Computed values

| Compound | Symmetry | Case | Functional | Remark | Result |
|---|---|---|---|---|---|
| K2Te5 | C2/m, #12 | As_Te (4-fold site), 1 out of 20 | hybrid DFT (HSE06) | doubtful: it includes the strain energy of another functional's geometry | substitution energy 1.23 eV |
| Al3CoNi2 | P4/mmm, #123 | neutral V_Ni (site 1 of 3), periodic cell with 48 atoms | optPBE-vdW | doubtful | net spin moment of the cell 1.821 μB |
| C5Ge3Pb4Si4 | Imm2, #44 | - | PET-MAD-S 1.6 (machine-learned potential) | - | bulk modulus 74 GPa |
| MgSn3 | I4/mmm, #139 | In_Sn (site 2 of 2), 1 out of 24 | BEEF-vdW | - | density of states within about 0.4 eV of the Fermi level 0.488 states/eV per atom |